{"formula": "In6TeSe3S2", "case": "P substituting for S in a sheet, 1 in 6", "xc": "PBE+D4", "calculated largest gap near E_F [eV]": 1.078, "calculated E_LUMO − E_HOMO [eV]": 0.205}
{"formula": "NbW2S6", "case": "neutral S vacancy (V_S) (next to 2 Nb and 1 W) in a sheet, 27-atom cell, from the pure elements", "xc": "GGA-PBEsol", "defect formation enthalpy ΔH_f [eV]": 3.04}